Q: What does r²SCAN+rVV10 give for the reaction O-Ga(NMe2)2* + NH3 → O-Ga(NH2)(NMe2)* + HNMe2 (co-reactant's ligand exchange; following O-H* + Ga(NMe2)3 → O-Ga(NMe2)2* + HNMe2; the grafted Ga is bonded to one O and one OH of the surface) on (101) surface of α-cristobalite SiO₂ with 4.9 Q³ silanols per nm² (computational cell spanning 1.63 nm^2)?
A: The equilibrium length of the product's newly created Ga-N bond is 1.84 angstrom and the equilibrium length of the product's newly created H-O bond is 1.00 angstrom.